| Formula | Space group | Case | Functional | Calculated maximum gap around the Fermi energy [eV] | Calculated E_LUMO − E_HOMO [eV] | lab value |
|---|---|---|---|---|---|---|
| ordered GaP0.75As0.25 | Cc | Te_P (site 1 of 3), 1 in 12 | MS2 | 1.255 | 0.000 | GaP0.75As0.25 (alloy, F-43m): band gap 2.12 eV (300 K, indirect, single-crystal epitaxial film, optical measurement) |